G0W0+BSE gives NaLiCrO4 [I-4] a binding energy of the lowest direct exciton of 3.645 eV, an energy of the lowest bright exciton of 3.729 eV and a refractive index at 589 nm with excitons of 1.642. Experimentally, SiO2 (amorphous) has a refractive index of 1.46 (glass). Experimentally, SiO2 (α-quartz, P3121) has an exciton binding energy of 0.6 eV (single crystal, approximate, absorption edge minus first exciton peak). HSE06+BSE predicts that silicon(IV) oxide [No. 19] has a binding energy of the lowest direct exciton of 1.276 eV and a refractive index at 589 nm with excitons of 1.557. HSE06+BSE gives C₁₄H₂₄Sn₂ [No. 12] a binding energy of the lowest direct exciton of 2.403 eV, an energy of the lowest bright exciton of 4.876 eV and a refractive index at 589 nm with excitons of 1.748. G0W0+BSE gives C8H2Cl4O4 [C2/m] (at 4.5 GPa) a binding energy of the lowest direct exciton of 1.371 eV, an energy of the lowest bright exciton of 4.060 eV and a refractive index at 589 nm with excitons of 1.952.